First-principles data

* V2Mo3Cr4 in P-3m1, (10-10) surface, 3.6 Å film: r²SCAN surface energy γ 3.22 J/m^2